Computed values

Within DFT (PBEsol), B2 ScZn (Pm-3m) (wavelength: 555, thickness: 200) is found to have a b* value of -1, a chroma √(a*² + b*²) of 2, a solar-weighted absorptance of a planar surface of 48 %, a visible light transmittance of a film 200 nm thick of 0.00 %, a bandwidth of hyperbolic dispersion of 0.00 eV and a reflectivity difference ΔR between polarisations at λ = 555 nm of 0 points.